Computed values

monoclinic Ca3NiSn3 (C2/m); r²SCAN; mean Bader charge (Ca): 1.36 e; mean Bader charge (Ni): -0.73 e; mean Bader charge (Sn): -1.12 e
BaIrZn2Ge (P4/mmm); r²SCAN; mean Bader charge (Ba): 1.16 e; mean Bader charge (Ir): -1.23 e; mean Bader charge (Zn): 0.12 e; mean Bader charge (Ge): -0.17 e
orthorhombic TlMnPuSe3 (Cmcm); r2SCAN+rVV10; mean Bader charge (Tl): 0.60 e; mean Bader charge (Mn): 1.02 e; mean Bader charge (Pu): 1.70 e; mean Bader charge (Se): -1.11 e
rhombohedral Cs2PbNb6Cl18 (R-3); r2SCAN+rVV10; mean Bader charge (Cs): 0.88 e; mean Bader charge (Pb): 1.36 e; mean Bader charge (Nb): 1.39 e; mean Bader charge (Cl): -0.64 e
triclinic BaAg(SeO4)2 (P-1); r²SCAN; mean Bader charge (Ag): 1.17 e; mean Bader charge (Ba): 1.70 e; mean Bader charge (Se): 2.91 e; mean Bader charge (O): -1.09 e
tetragonal Sc3SnO (P4/mbm); r²SCAN; mean Bader charge (Sc): 1.35 e; mean Bader charge (Sn): -2.47 e; mean Bader charge (O): -1.57 e
monoclinic CoSc6Te5 (C2/m); r2SCAN+rVV10; mean Bader charge (Co): -2.57 e; mean Bader charge (Sc): 1.53 e; mean Bader charge (Te): -1.32 e
La2USe5 (Pnma); r2SCAN+rVV10; mean Bader charge (La): 1.84 e; mean Bader charge (U): 1.99 e; mean Bader charge (Se): -1.13 e
tetragonal ScGa5Al (P4/mmm); r²SCAN; mean Bader charge (Sc): 1.46 e; mean Bader charge (Ga): -0.59 e; mean Bader charge (Al): 1.47 e
hexagonal Y3Ni2RhIn3 (P-62m); r²SCAN; mean Bader charge (Y): 1.61 e; mean Bader charge (Ni): -1.30 e; mean Bader charge (Rh): -1.29 e; mean Bader charge (In): -0.31 e
orthorhombic Pd3In (Pmmn); r²SCAN; mean Bader charge (Pd): -0.28 e; mean Bader charge (In): 0.83 e
La2RuRh3As4 (P-4m2); r²SCAN; mean Bader charge (La): 1.58 e; mean Bader charge (Ru): -0.27 e; mean Bader charge (Rh): -0.54 e; mean Bader charge (As): -0.32 e